Simulation summary

V₂Hf₂S₄Te₃Se, two-dimensional structure by r²SCAN -> average DOS within approximately ±0.4 eV of the Fermi level 0.401 states/eV per atom, spin polarization near E_F 72.90 %, maximum local spin moment 1.536 μB, mixing energy relative to isostructural HfVS₂Te₂ and HfVS₂Se₂ sheets -4.796 meV per atom
intermetallic TiNb₂Sn [No. 131] by OFR2 -> average DOS within approximately ±0.4 eV of the Fermi level 1.219 states/eV per atom
intermetallic TaNbW₂ [No. 216], Pb_{Nb} center, substituted fraction x = 1/8 by HISS (remark: doubtful) -> average DOS within approximately ±0.4 eV of the Fermi level 0.562 states/eV per atom
Mn3Pd4Zn [I4/mmm], neutral Pd vacancy, 32-atom cell by r²SCAN -> average DOS within approximately ±0.4 eV of the Fermi level 0.313 states/eV per atom, total magnetic moment per cell 0.027 μB, maximum local spin moment 4.268 μB
Ga₈P₃As₂Sb₃ [No. 156], neutral V_{Ga} center (next to 4 P), 48-atom supercell, elemental reference states by OFR2 (remark: doubtful: it includes the strain energy of another functional's geometry) -> defect formation enthalpy ΔH_f 3.89 eV
Rb2NaRuF6 [Fm-3m], neutral F interstitial, 30-atom cell by PBEsol -> average DOS within approximately ±0.4 eV of the Fermi level 0.370 states/eV per atom, spin polarization near E_F -65.29 %, total magnetic moment per cell 2 μB, maximum local spin moment 0.679 μB
intermetallic Ni₃Cu₇ [No. 12] by PBEsol -> Debye characteristic temperature from elastic data 403.6 K
KBe2BO3F2 [R32], Rb substituting for K, 1 in 4 by PBEsol -> substitution energy -0.02 eV
calcium rhodium nickel germanide (Ca₂RhNiGe₂) [No. 115], neutral V_{Ni} center, cell size N_atoms = 24 by r²SCAN -> mean radial shift ⟨Δr⟩ of the defect's first neighbours (negative if inward) -0.031 Å, largest displacement of a host atom 0.117 Å
magnesium aluminum oxide (MgAl₂O₄) [No. 141], W_{Mg} center, substituted fraction x = 1/4 by PBEsol -> substitution energy 9.48 eV
AcTlI, neutral Tl-on-I antisite in a sheet, 24-atom cell by HISS -> computed max. energy gap near E_F 0.475 eV, computed occupied-unoccupied gap 0.475 eV, total magnetic moment per cell 2 μB, maximum local spin moment 0.680 μB
radium hafnium oxide (RaHfO₃) [No. 221], neutral Ra_{Hf} center, 35-atom supercell, elemental reference states by HSE06 (remark: doubtful: it includes the strain energy of another functional's geometry) -> defect formation enthalpy ΔH_f 12.77 eV
monoclinic double perovskite NbInSr₂O₆, (010) surface plane, slab thickness = 11.5 Å by MACE-MPA-0 (machine-learned potential) -> surface energy σ 1.02 J m⁻²
Sc6Ge2PTe3 [C2/m], (010) surface, 5.9 Å film by PET-OMAD-S (machine-learned potential) -> surface energy σ 1.32 J m⁻²
In₂Ag₂GeSe₆ [No. 9], Bi_{Ge} center, substituted fraction x = 1/4 by LDA -> computed occupied-unoccupied gap 0.000 eV
scandium tin telluride (ScSnTe) [No. 129], Ti_{Sc} center, substituted fraction x = 1/8 by r²SCAN -> substitution energy 1.28 eV